Calculated properties

the study of adsorption in HSE06 (starting from r2SCAN's structures) gives the Ni5OF8(10-1) surface [C2/m, no. 12] a CO adsorption energy (HSE06) of -0.60 eV.

the study of adsorption in HSE06 (starting from r2SCAN's structures) predicts that the Na2CuAs(100) surface [Cmcm, no. 63] has a CO adsorption energy (HSE06) of -0.12 eV.

the study of adsorption in HSE06 (starting from r2SCAN's structures) gives the ScCrO4Cl(001) surface [C2/m, no. 12] a CO adsorption energy (HSE06) of -0.23 eV.

the study of adsorption in HSE06 (starting from r2SCAN+rVV10's structures) gives the Zn2BeTe3(010) surface [Cc, no. 9] (slab: large) a CO adsorption energy (HSE06) of -0.66 eV.

the study of adsorption in HSE06 (starting from r2SCAN+rVV10's structures) gives the Mg2HfTiN4(101) surface [C2, no. 5] a CO adsorption energy (HSE06) of -0.78 eV.

the study of adsorption in HSE06 (starting from r2SCAN+rVV10's structures) predicts that the (001) surface of Pr2ThS5 [Pnma] has a CO adsorption energy (HSE06) of -0.33 eV.

the study of adsorption in HSE06 (starting from r2SCAN's structures) gives the TmMoO4Br(001) surface [C2/m, no. 12] a CO adsorption energy (HSE06) of -0.35 eV, a H2O adsorption energy (HSE06) of -0.84 eV and an E_ads(CO) − E_ads(H2O) (HSE06) of 0.49 eV.

the study of adsorption in HSE06 (starting from r2SCAN's structures) predicts that the LiCuHf2N2Se2(10-1) surface [P2/m, no. 10] (slab: large) has a CO adsorption energy (HSE06) of -0.43 eV.

the study of adsorption in HSE06 (starting from r2SCAN's structures) predicts that the (0001) surface of Ag2Mn(CO3)2 [R-3] (slab: large) has a CO adsorption energy (HSE06) of -0.56 eV.

the study of adsorption in HSE06 (starting from r2SCAN's structures) predicts that the 10H-ZnS(11-20) surface [P6_3mc, no. 186] has a CO adsorption energy (HSE06) of -0.27 eV.

the study of adsorption in HSE06 (starting from r2SCAN's structures) gives the Pd2SiSe4(110) surface [I422, no. 97] (slab: large) a CO adsorption energy (HSE06) of -1.18 eV.

the study of adsorption in HSE06 (starting from r2SCAN+rVV10's structures) gives the HfGe8Si3Se24(100) surface [P1, no. 1] (slab: large) a CO adsorption energy (HSE06) of -0.65 eV.

the study of adsorption in HSE06 (starting from r2SCAN+rVV10's structures) predicts that the AgMgInSe3(010) surface [Cm, no. 8] has a CO adsorption energy (HSE06) of -0.38 eV.

the study of adsorption in HSE06 (starting from r2SCAN's structures) predicts that the CuMg2InW4O16(010) surface [P2/c, no. 13] (slab: large) has a CO adsorption energy (HSE06) of -0.76 eV.

the study of adsorption in HSE06 (starting from r2SCAN's structures) predicts that the (100) surface of BeTe [P42/mnm] has a CO adsorption energy (HSE06) of -0.59 eV.

the study of adsorption in HSE06 (starting from r2SCAN+rVV10's structures) gives the BeSnP2(110) surface [P-4m2, no. 115] a CO adsorption energy (HSE06) of -0.47 eV.

the study of adsorption in HSE06 (starting from r2SCAN's structures) gives the CuZn2AlSe4(102) surface [I-42m, no. 121] (slab: large) a CO adsorption energy (HSE06) of -0.52 eV.

the study of adsorption in HSE06 (starting from r2SCAN+rVV10's structures) predicts that the Na2HfTe3(2-1-13) surface [R-3, no. 148] has a CO adsorption energy (HSE06) of -0.63 eV.

the study of adsorption in HSE06 (starting from r2SCAN+rVV10's structures) predicts that the Li2ThI6(10-10) surface [P-31m, no. 162] (slab: large) has a CO adsorption energy (HSE06) of -0.27 eV.

the study of adsorption in HSE06 (starting from r2SCAN+rVV10's structures) predicts that the ReI3(001) surface [Pmmn, no. 59] has a CO adsorption energy (HSE06) of -0.01 eV.

the study of adsorption in HSE06 (starting from r2SCAN's structures) gives the ZnBeTe2(112) surface [P-4m2, no. 115] a CO adsorption energy (HSE06) of -0.69 eV.

the study of adsorption in HSE06 (starting from r2SCAN+rVV10's structures) predicts that the (100) surface of rutile SnO2 [P42/mnm] has a CO adsorption energy (HSE06) of -0.33 eV.

the study of adsorption in HSE06 (starting from r2SCAN+rVV10's structures) predicts that the KLaCu2Sb2S6(010) surface [Pmn2_1, no. 31] has a CO adsorption energy (HSE06) of -0.29 eV.

the study of adsorption in HSE06 (starting from r2SCAN+rVV10's structures) predicts that the Ca3HfP2Se2(10-116) surface [R-3m, no. 166] has a CO adsorption energy (HSE06) of -0.68 eV.